Calculations on the band of the rock of CH3 bonded to Si (the highest in wavenumber of 3 such; 3 modes per cell) at the reacting site after the step O-H* + SiMe3(NMe2) → O-SiMe3* + HNMe2 on Si(111)–OH at 100% coverage of the Si atop sites (in-plane cell area of 1.2 nm²) with rev-vdW-DF2 (remark: an idealized termination; the product may have lower forms) yield a mean harmonic wavenumber weighted by IR intensity of 841 cm-1.